Computed values

## amorphous InGaZnO4, Zn atom (bonded to 4 O at 1.96 to 2.11 Å), defect-free quenched configuration #2
DFT-r2SCAN results
remark: such values missed their lab check; a learned potential made the glass
quadrupole coupling C_Q of ⁶⁷Zn: 17.8 MHz
field-gradient asymmetry η: 0.55

## amorphous In-Ga-Zn-O (In:Ga:Zn = 1:1:2), Zn atom (bonded to 4 O; 1.79 Å from the defect) at an O vacancy (charge +2; the missing O was bonded to 1 In, 1 Ga and 2 Zn; nearest metals Zn at 1.8 Å, In at 2.3 Å, Zn at 2.5 Å, Zn at 3.0 Å and Ga at 3.1 Å)
DFT-r2SCAN results
remark: such values missed their lab check; a learned potential made the glass; includes a lasting rearrangement of the glass
quadrupole coupling C_Q of ⁶⁷Zn: 36.0 MHz
field-gradient asymmetry η: 0.63

## amorphous InZnO_x (In/Zn = 1/3), Zn atom (bonded to 4 O at 1.90 to 2.05 Å) (the higher in coupling of 2 such), defect-free quenched configuration #3
r²SCAN with semicore states results
remark: such values missed their lab check; a learned potential made the glass; the sign means little, as η is near 1
quadrupole coupling C_Q of ⁶⁷Zn: 16.4 MHz

## amorphous In-Ga-Zn-O (In:Ga:Zn = 2:1:2), Zn atom (bonded to 4 O; 2.72 Å from the defect) at interstitial H (charge -1; as a hydroxyl; nearest metals In at 2.6 Å, In at 2.6 Å, Zn at 2.7 Å, Zn at 2.8 Å and Zn at 3.0 Å)
HSE06 on r²SCAN geometries results
remark: such values missed their lab check; a learned potential made the glass; it may ionize in a larger cell; metals trap two of the electrons, and in HSE06 such forms are almost never as stable as charge +1; includes a lasting rearrangement of the glass
quadrupole coupling C_Q of ⁶⁷Zn: -24.9 MHz